First-principles data

formula, case, method, remark, result
an O vacancy with added NH near the interface of SiO2 on the polar faces of 4H-SiC, "0.7 Å into the amorphous SiO2 from interface 2, the C face, (000-1), of 4H-SiC against SiO2", HISS, one site in one model; shallow levels aren't counted, most stable defect charge state at the valence-band edge of 4H-SiC 1 e; stable charge state at the CBM of 4H-SiC 0.00 e
Ir(acac)(CO)(ads) → Ir(acac)(ads) + CO(ads) on Ir(100), acac: acetylacetonate, rev-vdW-DF2, -, "length of the breaking Ir-C bond in the transition state 2.50 Å; ν_imag of the transition state (magnitude, slab frozen) 79 cm^-1; net Bader charge on the adsorbate in the activated complex -0.48 e; ΔZPE‡ (forward) -0.02 eV"
wurtzite beryllium monoxide, "complex of Li substituting for Be and the O vacancy, charge +1, atom: O with 3 Be at 1.58 to 1.60 Å and 1 Li at 1.77 Å, 1.8 Å from the defect", r2SCAN ΔSCF, such values missed their lab check, O 1s binding energy shift with respect to the pristine bulk -0.36 eV; initial-state contribution to the O 1s core-level shift relative to the perfect crystal -0.45 eV; final-state term of the O 1s CLS (referenced to the defect-free bulk) 0.09 eV
ferroelectric orthorhombic HfO2 (space group Pca21) with 1.56% of the anion sites occupied by S, "unstressed, Hf32O63S simulation cell, uniform polarization switching through a tetragonal intermediate structure", r²SCAN, "the same calculation in r2SCAN+rVV10 missed its lab check; the tetragonal structure is no minimum here, so the path may pass by others; real films switch at far lower fields", "intrinsic coercive field for forward switching, from the steepest slope of the energy path 16.3 MV/cm; intrinsic coercive field from max. dE/dP along the path, backward switching 16.4 MV/cm"
H-covered GaN(000-1), "reaction InCH3(g) + H* → InH(CH3)* (insertion in a surface bond) at a surface N atom, H on three top atoms in four, 1.05 nm² cell", r2SCAN+rVV10, not checked against measurements, "E_ads before reaction (negative = bound) -1.29 eV; overall reaction energy, from the separated reactants to the product -1.00 eV"
planar-constrained hexagonal h-AlN with 8.33% of the cations replaced by Ca and 8.33% by Zr, "Al40Ca4Zr4N48 SQS supercell, one configuration, coherent with wurtzite (0001) at +3% biaxial strain", r2SCAN+rVV10, -, Al effective coordination number 4.0; average bond distance of Al to its bonded neighbors 1.911 Å; Ca effective coordination number 4.8; average bond distance of Ca to its bonded neighbors 2.203 Å; Zr effective coordination number 4.6; average bond distance of Zr to its bonded neighbors 2.081 Å
bilayer of BiTeCl (Te-Bi-Cl from the bottom) in AbC BaC stacking, "stacking sequence read from the bottom up, capital letters denote anions", HSE06-D3(BJ) on r2SCAN+rVV10 geometries, "not checked against measurements; sensitive to the layer spacing, which this method didn't relax", energy measured from that of the AbC AcB stacking sequence -11.60 meV per unit cell
reaction Ru(EtCp)2* + O* → Ru(EtCp)* + cyclo[C(CH2CH3)(O)CHCHCHCH]* on Ru(10-15) precovered with 5.9 O per nm², surface cell area 1.69 nm², r2SCAN+rVV10//rev-vdW-DF2, "the same calculation in rev-vdW-DF2 missed its lab check on clean surfaces' barriers; the layer rearranges into a higher form than its reference, and a lower one may exist; the search may have missed a lower arrangement of the layer; only an estimate, as no saddle converged; the clean surface's cell may differ in width; the clean surface's value is doubtful", ΔE_TS relative to the clean surface (gas-phase reference for both) 2.91 eV
heavily doped InGaZnO4 (R3m) in which 1.4×10²¹ selenium atoms per cm³ replace 11.1% of the gallium atoms, "crystalline, separate Ga and Zn layers, periodic dopants (q = 0, site sym. m), undoped r2SCAN cell, w/o SOC", HSE06 on r2SCAN geometries, "not checked against measurements; another form is close in energy, and other methods may prefer it; one dopant per cell can't show mixed charge states", number of free charge carriers in the host bands per impurity atom 0.00
zinc monoxide, "complex of Cu substituting for Zn and N substituting for O, charge-state-specific ground-state geometry", HSE, not checked against measurements, "variation in defect formation energy with Fermi level at the top of the valence band, charge state +2, isotropic volume change of -1.5% 247 meV; variation in defect formation energy with Fermi level at the top of the valence band, charge state +2, isotropic volume change of +1.5% -255 meV; strain-induced shift in formation energy under -2% in-plane biaxial strain on (001), q = +2, E_F = E_VBM 557 meV; strain-induced shift in formation energy under +2% in-plane biaxial strain on (001), q = +2, E_F = E_VBM -632 meV; formation energy at -1% strain under [100] uniaxial stress relative to the unstrained crystal, charge state +2, energetically most favourable orientation, Fermi level at the valence band maximum 102 meV; formation energy at +1% strain under [100] uniaxial stress relative to the unstrained crystal, charge state +2, energetically most favourable orientation, Fermi level at the valence band maximum -63 meV"
MgZnO2 (Pmc21) with Cl on 1.56% of the O sites (6.6×10²⁰ cm⁻³), "ordered alloy, periodic array of neutral dopants, site beside 2 Mg and 2 Zn, at the undoped r2SCAN lattice, site symmetry m, no spin-orbit coupling", r²SCAN, "not checked against measurements; another form is close in energy, and other methods may prefer it", "dopant scattering strength for electrons 0.78 eV from the band edge at scattering vector 0.56 Å⁻¹, as rms matrix element times cell volume 47 eV Å³"
bixbyite scandium sesquioxide, "K interstitial, dopant-favourable growth limit, μ_K − μ_K(elemental) = 0 eV", r2SCAN with HSE06 band edges, a lower state may be missing; not checked against measurements, "E_f(q = +1, E_F = E_VBM) 0.77 eV; E_f(q = 0, E_F = E_VBM) 5.47 eV; defect formation energy E^f for a mid-gap Fermi level 3.61 eV"